{"formula": "K2CaBr4", "case": "(100) film, about 12 Å thick (on the ordered crystal's own axes), with Cl for the outermost Br", "xc": "HISS+SOC", "ionisation energy [eV]": 7.0}
{"formula": "ordered Ta0.5Nb0.5W(1 1 0) surface", "sg": "P4/mmm", "case": "4.5 Å film", "xc": "HSEsol+SOC", "remark": "doubtful", "average DOS within approximately ±0.2 eV of the Fermi level [states/eV per atom]": 0.961}
{"formula": "In2TeS", "sg": "R3m", "case": "sheet, 1 layer", "xc": "TASK", "calculated E_gap [eV]": 1.9}
{"formula": "InGa5Sb6", "sg": "P-4m2", "xc": "M06-SX", "calculated largest eigenvalue gap in the neighborhood of the Fermi level [eV]": 0.703, "calculated electronic gap between occupied and empty levels [eV]": 0.703}
{"formula": "Sr3Mg2Au4Ga2", "sg": "P-3m1", "case": "neutral strontium vacancy (V_Sr) (next to 6 Au and 6 Ga), 44-atom cell", "xc": "optB88-vdW", "average DOS within approximately ±0.4 eV of the Fermi level [states/eV per atom]": 0.515}
{"formula": "MgPd2Zn", "sg": "P4/mmm", "xc": "GGA-PBEsol", "formation enthalpy [eV/atom]": -0.6}
{"formula": "Ni5Co5Cu", "sg": "Cm", "xc": "HSE", "magnetic moment [Bohr magnetons per atom]": 1.2}
{"formula": "hexagonal tantalum diboride", "case": "phosphorus incorporated on the boron sublattice (P_B), 1 in 16", "xc": "MS2", "average DOS within approximately ±0.4 eV of the Fermi level [states/eV per atom]": 0.345}